## amorphous SiO₂ with a surface OH density of 4.1 nm⁻², band of the symmetric C-H stretch of CH3 bonded to N (one mode per cell) at the reacting site after the step (O)2Hf(NEtMe)2* + H2O → (O)2Hf(NEtMe)(OH)* + HNEtMe (earlier: Hf(NEtMe)4 binds at O-H and loses NEtMe as HNEtMe, then the grafted group loses NEtMe as HNEtMe to another O-H), 1.5 nm² cell
DFT-PBEsol results
remark: not checked against measurements; one small patch, and a learned potential made the glass; the product may have lower forms
IR band intensity per simulation cell (electric field along the surface normal): 1.6 km/mol